r2SCAN run on ZrPdCuGa (F-43m, #216) finished: electrons per atom (filled shells, Ga 4s) = 1.2, band centre from the Fermi level (filled shells, Ga 4s) = -7.01 eV, electrons per atom (filled shells, Ga 4p) = 2.6, band centre from the Fermi level (filled shells, Ga 4p) = -3.04 eV
r²SCAN+rVV10 run on K3Pr3ZrS8 (R-3m) finished: volume = 28.6 Å³ per atom
r2SCAN run on Zr6CON2 (R3, #146) finished: elastic constant (C15) = -4.3 GPa
r2SCAN run on WCrIr6 (P-6m2) finished: electrons per atom (filled shells, W 5d) = 4.9, band centre from the Fermi level (filled shells, W 5d) = -4.00 eV, electrons per atom (filled shells, Cr 3d) = 5.0, band centre from the Fermi level (filled shells, Cr 3d) = -2.49 eV, electrons per atom (filled shells, Ir 5d) = 7.8, band centre from the Fermi level (filled shells, Ir 5d) = -3.99 eV
r2SCAN run on Er2Ni12P7 (P-6, #174) finished: nearest neighbours (Ni–P) = 2.13 Å, nearest neighbours (Er–P) = 2.83 Å
r2SCAN run on MgZnTi2O6 (C2/c, #15) finished: elastic constant (C11) = 189 GPa, elastic constant (C12) = 64.1 GPa, elastic constant (C13) = 84.8 GPa, elastic constant (C22) = 171 GPa, elastic constant (C23) = 98.8 GPa, elastic constant (C33) = 219 GPa
r²SCAN+U run on Ba2Mn(HPO4)2(H2PO4)2 (P21/c, #14) finished: elastic constant (C44) = 31.0 GPa, elastic constant (C55) = 28.6 GPa, elastic constant (C66) = 33.3 GPa, elastic constant (C15) = -4.5 GPa, elastic constant (C25) = -3.7 GPa, elastic constant (C35) = 1.5 GPa
r2SCAN run on ZrNb3V8 (P3m1, #156) finished: shear modulus = 21.3 GPa, Young's modulus = 61.5 GPa, Poisson ratio = 0.44, density = 6.99 g/cm³, hydrostatic bulk modulus = 182 GPa, universal anisotropy index = 0.29
r2SCAN run on thiospinel CoRh2S4 (Fd-3m) finished: electrons per atom (filled shells, Co 3d) = 7.5, band centre from the valence band top (filled shells, Co 3d) = -2.57 eV, electrons per atom (filled shells, Rh 4d) = 7.8, band centre from the valence band top (filled shells, Rh 4d) = -2.81 eV, electrons per atom (filled shells, S 3p) = 4.5, band centre from the valence band top (filled shells, S 3p) = -4.04 eV
r²SCAN+rVV10 run on K2CaNpTe4 (P2/m, #10) finished: distance to the next valence band of its spin = 0.04 eV
HSE06 run on Rb2SCl4 (I4/mmm, #139) finished: calculated band gap = 3.49 eV
r2SCAN run on Ca2Ni4ZnGe3 (P-4m2, #115) finished: field gradient Vzz (Ca) = 0.57 ×10²¹ V/m², field gradient's asymmetry (Ca) = 0.20, quadrupole coupling size (Ca) = 0.558 MHz, highest NQR line (Ca) = 0.119 MHz, field gradient Vzz (Zn) = 2.24 ×10²¹ V/m², field gradient's asymmetry (Zn) = 0.00